Simulation summary

Within DFT-HSE06, YScO3 (space group Pnma) is found to have a volume of 12.2 Å^3/atom.
The point defect Siᵢ in AlIn₂Sb₃ (space group I4̄m2) was studied in the study of a defect (r2SCAN+rVV10, against HSE06's band edges), where its ΔH_f of the defect at E_F = E_VBM + E_g/2 in its most favorable growth limit equals 3.08 eV and its energy to form the interstitial from its elemental reservoir at a mid-gap Fermi level equals 3.08 eV.
InY₅Te₄ (space group Immm) was studied in r2SCAN+rVV10, where its G-modulus equals 30 GPa and its Young's modulus (Y) equals 77 GPa.
Cu2HfSe3 (space group C2/m) was studied in DFT-HSE06, where its calculated energy gap equals 1.20 eV.
HfLaSbO₆ (space group P312) was studied in DFT-r2SCAN, where its formation energy equals -2.95 eV atom⁻¹.
The (1 1 0) facet of Pt₂Ru₃Ta₃ (space group Pmmm) was studied in DFT-r2SCAN, where its γ_surf equals 2.74 J/m2.
Within DFT-r2SCAN, ZnPd₂La (space group Pnma) is found to have a G-modulus of 25 GPa and a Young's modulus (Y) of 70 GPa.
Within DFT-r2SCAN, Zn₄SeS₃ (space group P4̄3m) is found to have a calculated minimum direct energy gap of 2.40 eV.